DFT results

* barium cadmium tantalate (Ba<sub>3</sub>CdTa<sub>2</sub>O<sub>9</sub>) (P-3m1, #164): DFT-r2SCAN volume 14.5 Å³ per atom
* Hf<sub>2</sub>SnSSe<sub>5</sub> (Cm, #8), uniaxial strain ∥ [010]: +1%: r²SCAN+D3(BJ) volume 25.6 Å³ per atom
* CrW<sub>3</sub>Cu<sub>4</sub>Al<sub>4</sub> (I4mm, #107): BEEF-vdW volume 14.2 Å³ per atom
* In<sub>2</sub>GaAlP<sub>4</sub> (I-4, #82): DFT (LDA) volume 22.2 Å³ per atom
* Pt2Cu3 (R-3m), +2.4% biaxial strain in the (0001) plane: DFT (LDA) volume 13.1 Å³ per atom
* La<sub>10</sub>CuAu (I4/mmm, #139): SevenNet-l3i5 (machine-learned potential) (remark: doubtful: it relaxed to a cell whose proportions differ from the given one's by over 8%) volume 33.6 Å³ per atom
* Sr<sub>4</sub>GeTeI<sub>2</sub> (P2/m, #10): TM volume 37.6 Å³ per atom
* CaAu<sub>2</sub>Si (R-3m, #166): optB88-vdW volume 21.5 Å³ per atom
* NaIn<sub>2</sub>I<sub>3</sub> (Immm, #71), under biaxial strain of -1.5% in the (010) plane: DFT (LDA) volume 34.5 Å³ per atom
* B<sub>2</sub>Al<sub>4</sub>P<sub>5</sub>As (P3m1, #156), under biaxial strain of +1.5% in the (0001) plane: CHGNet 0.3.0 (machine-learned potential) volume 17.9 Å³ per atom
* InGa<sub>5</sub>Sb<sub>6</sub> (P3m1, #156): DFT-HSE06 volume 29.9 Å³ per atom
* 2H-AuAlO2 (P63/mmc): LDA+U volume 10.8 Å³ per atom